Computed values

* monoclinic ordered Si<sub>2.5</sub>Sn<sub>1.5</sub>C (Cm, #8), neutral Sn-on-Si antisite defect (Sn<sub>Si</sub>) (next to 3 Si and 1 Sn), 30-atom simulation cell: DFT (PBEsol) density of states within about 0.4 eV of the Fermi level 0.204 states/eV per atom
* trigonal TaPtSe<sub>2</sub>Te<sub>2</sub> (P-3m1, #164), neutral Se vacancy (V<sub>Se</sub>), 24-atom simulation cell: r2SCAN+rVV10 density of states within about 0.4 eV of the Fermi level 0.460 states/eV per atom
* hexagonal yttrium platinum germanide YPt<sub>2</sub>Ge (P6<sub>3</sub>/mmc, #194), substitutional Ni impurity at the Pt site (Ni<sub>Pt</sub>), 1 out of 16: HSE06 hybrid DFT density of states within about 0.4 eV of the Fermi level 0.290 states/eV per atom
* face-centered cubic Ir, substitutional Ta dopant (Ta<sub>Ir</sub>), 1 out of 27: HSE03 density of states within about 0.4 eV of the Fermi level 0.673 states/eV per atom
* rhombohedral Co-Ag-Cu compound Co<sub>3</sub>Ag<sub>2</sub>Cu<sub>2</sub> (R3m, #160), substitutional Ni impurity at the Cu site (Ni<sub>Cu</sub>) (site 2 of 2), 25% Ni-doped: SCAN+rVV10 density of states within about 0.4 eV of the Fermi level 0.678 states/eV per atom, spin polarisation near the Fermi level -58.65 %, net spin moment of the cell 11.57 μB, largest spin moment on one atom 1.938 μB
* ZrTi6Ge4 (C2/m), Si substituting for Ge (10-fold site), 1 in 12: DFT (PBEsol) density of states within about 0.4 eV of the Fermi level 0.943 states/eV per atom
* trigonal niobium tungsten aluminum carbide NbWAlC (P-3m1, #164), neutral Al-on-C antisite defect (Al<sub>C</sub>) (next to 6 W), 32-atom simulation cell: DFT (PBEsol) density of states within about 0.4 eV of the Fermi level 0.391 states/eV per atom
* monoclinic gold indium antimonide Au<sub>4</sub>InSb (P2/c, #13), neutral In-on-Au antisite defect (In<sub>Au</sub>) (site 2 of 2), 24-atom simulation cell: r2SCAN meta-GGA density of states within about 0.4 eV of the Fermi level 0.341 states/eV per atom
* tetragonal strontium copper indium germanide Sr<sub>2</sub>Cu<sub>4</sub>InGe<sub>3</sub> (P-4m2, #115): AM05 density of states within about 0.4 eV of the Fermi level 0.438 states/eV per atom
* BaLaAl2Ge2 (P-3m1), neutral La vacancy, 54-atom cell: r2SCAN meta-GGA density of states within about 0.4 eV of the Fermi level 0.433 states/eV per atom
* cubic Ni-Hg compound NiHg<sub>4</sub> (Im-3m, #229), neutral Ni vacancy (V<sub>Ni</sub>), 25-atom simulation cell: DFT (PBEsol) density of states within about 0.4 eV of the Fermi level 0.373 states/eV per atom
* tetragonal V-W compound V<sub>5</sub>W<sub>4</sub> (I4/mmm, #139), substitutional Mo impurity at the vanadium site (Mo<sub>V</sub>) (8-fold site), 1 out of 15: DFT (PBEsol) density of states within about 0.4 eV of the Fermi level 0.951 states/eV per atom